crystal & system & theory & remark & normal kinetic energy of CuF at 144.79 fs [eV] \\
\hline
initially adsorbate-free Cu(111) slab with F added at an areal density of 1.5 nm⁻² & recoil ejection of CuF from the surface, kick along the outward normal to the group CuF as a whole with ligands that it shared with its neighbours, which has 9 Cu-Cu and 2 F-Cu bonds to the surface and whose Cu lies 1.40 Å below the highest atom, 0.66 nm² cell at 0 K, one trajectory after a recoil of 5.423 eV & r2SCAN molecular dynamics & may be off, as the trajectory didn't conserve energy well & 1.11 \\